{"compound": "ScHf2Zr3N6 (scandium hafnium zirconium nitride)", "space_group": "C2/m", "system": "(010) slab, 14.4 Å slab", "method": "HISS", "electron work function [eV]": 2.78}
{"compound": "Ag2Sn intermetallic", "system": "(100) film, thickness of about 7 Å, with substitution of the outermost Sn by In", "method": "DFT (r2SCAN)", "remark": "doubtful", "electron work function [eV]": 4.02}
{"compound": "4H hexagonal silver(10-11)", "system": "9.0 Å slab", "method": "DFT-PBEsol", "electron work function [eV]": 4.51, "observed": "Ag (Fm-3m): work function = 4.52 eV"}
{"compound": "Ti2Ru intermetallic", "space_group": "Cmcm", "system": "(010) slab, 19.8 Å slab", "method": "hybrid DFT (HSE06)", "electron work function [eV]": 4.30}
{"compound": "N1 Sb2 Sr4(100)", "space_group": "I4/mmm", "system": "12.6 Å slab", "method": "hybrid DFT (HSE06)", "electron work function [eV]": 3.61}
{"compound": "TiNb2Cu intermetallic", "space_group": "P4mm", "system": "(110) slab, 9.2 Å slab", "method": "optB88-vdW", "electron work function [eV]": 4.15}
{"compound": "Cr2PdTe6", "system": "neutral Cr vacancy in a sheet, 36-atom cell", "method": "r2SCAN+rVV10", "electron work function [eV]": 5.25}
{"compound": "HfZr2N (hafnium zirconium nitride)", "space_group": "Cmc2_1", "system": "(100) slab, 8.0 Å slab", "method": "hybrid DFT (HSE06)", "electron work function [eV]": 3.03}
{"compound": "Sc2S (scandium sulfide)", "space_group": "P6_3/mmc", "system": "(10-10) slab, 14.8 Å slab", "method": "mBEEF", "electron work function [eV]": 2.80}
{"compound": "Ti6Sn2O (titanium tin oxide)", "space_group": "Fm-3m", "system": "(111) slab, 19.1 Å slab", "method": "DFT (LDA)", "electron work function [eV]": 4.12}
{"compound": "Rh3Co7", "space_group": "Amm2", "system": "(110) surface, 5.8 Å film", "method": "hybrid DFT (HSE06)", "electron work function [eV]": 4.38}
{"compound": "Nb2Ru intermetallic", "space_group": "P-3m1", "system": "(10-10) slab, 15.6 Å slab", "method": "hybrid DFT (HSE06)", "electron work function [eV]": 3.79}
{"compound": "Ni2Ag2In5Bi intermetallic", "space_group": "P3m1", "system": "(11-20) slab, 6.8 Å slab", "method": "hybrid DFT (HSE06)", "electron work function [eV]": 4.16}
{"compound": "MoSn2O6 (molybdenum tin oxide)", "space_group": "P4_2/mnm", "system": "(001) slab, 4.9 Å slab", "method": "DFT-PBEsol", "remark": "doubtful", "electron work function [eV]": 5.13}
{"compound": "NbNi3 intermetallic", "space_group": "P6_3/mmc", "system": "(0001) slab, 8.5 Å slab", "method": "DFT (r2SCAN)", "electron work function [eV]": 4.86}
{"compound": "CaRhGa3 intermetallic", "space_group": "I4mm", "system": "(100) slab, 8.4 Å slab", "method": "optB88-vdW", "electron work function [eV]": 3.63}